## GaB2N2P (space group Amm2)
HSE03 results
calculated band gap: 1.45 eV

## cesium titanium fluoride (Cs$_{2}$TiF$_{6}$) (space group #164)
DFT (LDA) results
remark: doubtful
electron effective mass m*: 8.49 m_e

## InS, sheet
PET-MAD-S 1.6 (machine-learned potential) results
remark: without LO-TO splitting
maximum zone-center phonon frequency (no LO-TO splitting): 292 cm^-1

## Ga3AlN4 (space group Pm)
r2SCAN+D3(BJ) results
m$_{h}$* (harmonic average over directions): 0.641 m_e

## Ru-Ir-Ni compound Ru$_{4}$IrNi$_{3}$ (space group #42), -2% biaxial strain in the (010) plane
DFT-PBEsol results
lattice constant a: 5.159 Å
b-axis length: 8.413 Å
lattice constant c: 8.965 Å
density: 13.19 g/cm3
mean distance to the closest neighbouring atom: 2.552 Å
shortest Ir–X distance (X in the first shell): 2.570 Å

## Mn-Ni-Pd compound Mn$_{4}$Ni$_{3}$Pd (space group #229), +2% biaxial strain in the (111) plane
DFT (LDA) results
total magnetic moment per atom: 0.00 Bohr magnetons per atom

## vacancy-ordered double perovskite Cs$_{2}$SnCl$_{6}$, +2.4% uniaxial strain along [001], other dimensions held
DFT (LDA) results
remark: doubtful
m$_{h}$* (harmonic average over directions): 1.346 m_e

## InGa$_{3}$Se$_{3}$S (space group #156), +2.25% biaxial strain in the (0001) plane
PBE+D3(BJ) results
electron effective mass m*: 0.09 m_e

## hafnium titanium carbide (Hf$_{2}$TiC$_{3}$) (space group #10), -3.6% biaxial strain in the (001) plane, other dimensions held
PET-OMat-S (machine-learned potential) results
strain energy per atom: 59.04 meV/atom
average in-plane stress (tensile positive): -24.32 GPa

## diamond-structure Pb (space group Fd-3m)
DFT-PBEsol results
bulk modulus B: 31 GPa
observed: Pb (Fm-3m): bulk modulus 44 GPa (approximate value)

## ruthenium tungsten nitride (RuWN$_{2}$) (space group #156)
DFT-PBE results
mean atomic volume: 11.6 Å^3/atom

## Ni-Al compound Ni$_{5}$Al$_{3}$ (space group #65)
r2SCAN+rVV10 results
remark: doubtful: the k-mesh, or the interpolation on it, may be too coarse
density of states within about 0.2 eV of the Fermi energy: 0.457 states/eV per atom

## chromium niobium nitride (CrNbN$_{2}$) (space group #123), spins ferromagnetic
AM05 results
total magnetic moment per atom: 0.57 Bohr magnetons per atom

## CdGeN$_{2}$ (space group #156)
DFT-PBE results
c$_{13}$: 74.40 GPa
c$_{33}$: 267.5 GPa
c$_{44}$: 38.08 GPa

## AlBN$_{2}$ (space group #156), +2.4% uniaxial strain along [0001]
DFT-PBEsol results
ε(0): 10.3

## sodium lithium zinc sulfide (Na$_{3}$LiZn$_{2}$S$_{4}$) (space group #44)
DFT-PBEsol results
lattice constant a: 3.880 Å
b-axis length: 8.443 Å
lattice constant c: 11.86 Å
density: 2.863 g/cm3
mean distance to the closest neighbouring atom: 2.465 Å
shortest Na–X distance (X in the first shell): 2.517 Å